When PdPt₈In₂ (space group #71) is calculated with DFT-r2SCAN, the mean Bader effective charge Q_B of Pd is 0.16 e, the mean Bader effective charge Q_B of Pt is -0.29 e and the mean Bader effective charge Q_B of In is 1.08 e.